DFT results

Calculations on (Si, Ce)-codoped t-HfO<sub>2</sub> (P42/nmc) with dopants on 3.12% and 3.12% of cation sites, respectively (stress-free, one quasi-random Hf30SiCeO64 cell) with r2SCAN+rVV10 (remark: the tetragonal cell is distorted, and is tetragonal only on average) yield a mean Bader charge of Si of 3.31 e, a mean Bader charge of Hf of 2.74 e, a mean Bader charge of Ce of 2.42 e and a mean Bader charge of O of -1.37 e.